{"formula": "stannite copper cadmium tin selenide", "xc": "DFT (r2SCAN)", "average linear thermal expansivity at T = 300 K [ppm/°C]": 9.3, "mean CLTE, 300 K to 1000 K [ppm/°C]": 9.8, "mean linear CTE at 300 K (full QHA) [ppm/°C]": 9.9, "Gruneisen constant at 300 K": 1.02, "rate of pressure rise with temperature at constant volume at 300 K [MPa/K]": 1.7, "ZPE-induced relative change in equilibrium volume [% of volume]": 0.42}
{"formula": "Ba2 Ga1 O1 Sb1", "sg": "P21/m, no. 11", "xc": "HSE06 + spin-orbit coupling", "Seebeck coefficient S of the undoped material in its most conductive direction at 300 K [uV/K]": -386, "Seebeck coefficient S of the undoped material in its most conductive direction at 600 K [uV/K]": -248, "Seebeck coefficient S of the undoped material in its most conductive direction at 900 K [uV/K]": -188, "undoped Seebeck coefficient along the second-best conducting direction at 300 K [uV/K]": -444, "undoped Seebeck coefficient along the second-best conducting direction at 600 K [uV/K]": -201, "undoped Seebeck coefficient along the second-best conducting direction at 900 K [uV/K]": -124}
{"formula": "palladium diselenide (PdSe2)", "sg": "P21/c, no. 14", "case": "300 K", "xc": "r²SCAN+rVV10", "median group velocity v_g of the heat carriers in the most thermally resistive direction [km/s]": 1.1, "median phonon lifetime (heat-carrying modes, minimum-κ direction) [ps]": 42}
{"formula": "ordered AgGaTe0.5Se1.5", "sg": "C2, no. 5", "xc": "r²SCAN+rVV10", "Ag-projected ⟨ω_ph⟩ [cm⁻¹]": 75, "Ga-projected ⟨ω_ph⟩ [cm⁻¹]": 171, "Te-projected ⟨ω_ph⟩ [cm⁻¹]": 117, "Se-projected ⟨ω_ph⟩ [cm⁻¹]": 153}
{"formula": "Cl3 Mo1 Se1", "sg": "C2/c, no. 15", "xc": "r²SCAN+U+rVV10", "F_vib including zero-point energy at 50 K [meV per atom]": 34, "F_vib including zero-point energy at 100 K [meV per atom]": 30, "F_vib including zero-point energy at 200 K [meV per atom]": 11, "F_vib including zero-point energy at 298 K [meV per atom]": -18, "F_vib including zero-point energy at 600 K [meV per atom]": -150, "F_vib including zero-point energy at 1000 K [meV per atom]": -384}
{"formula": "PbZrO3", "sg": "Imma", "case": "holes", "xc": "r²SCAN + spin-orbit coupling", "thermopower at 600 K for a doping level of 1e+18 cm⁻³ [uV/K]": 646, "thermopower at 600 K for a doping level of 1e+19 cm⁻³ [uV/K]": 449, "thermopower at 600 K for a doping level of 1e+20 cm⁻³ [uV/K]": 260, "thermopower at 600 K for a doping level of 1e+21 cm⁻³ [uV/K]": 111}
{"formula": "Hf1 N1 Zr3", "sg": "Pm-3m, no. 221", "xc": "PBEsol + spin-orbit coupling", "TCR at 300 K [% per K]": 0.36, "ρ(77 K) [μΩ cm]": 4.4, "resistivity of a 8 nm nanowire along the most favorable of the three axes at 300 K [μΩ cm]": 37, "300 K current-weighted mean free path of conduction electrons [nm]": 4.1, "Drude relaxation time at 300 K [fs]": 9.2, "κ_el at 300 K from the Wiedemann–Franz relation [W m⁻¹ K⁻¹]": 27}
{"formula": "Ba2 O8 Ti3", "sg": "C2/m, no. 12", "xc": "hybrid DFT (HSE06)", "optical permittivity ε_opt": 4.13, "real part of the refractive index": 2.03, "optical anisotropy Δn": 0.189, "R (below E_g)": 0.116, "electronic dipole polarizability [Å³ per formula unit]": 22.9}